gaseous Cr(CO)4(NH3)⁺, quartet, cation of: amminetetracarbonylchromium by ωB97X-D3(BJ) (remark: a ground state's spin is unsure) => Hirshfeld charge on Cr 0.34 e, stockholder (Hirshfeld) charge on each carbon monoxide ligand 0.10 e, net charge on the ammine ligand from Hirshfeld population analysis 0.28 e, Cr Hirshfeld spin population 2.67, Hirshfeld spin population per carbonyl ligand 0.07, Hirshfeld spin population of the ammine ligand 0.07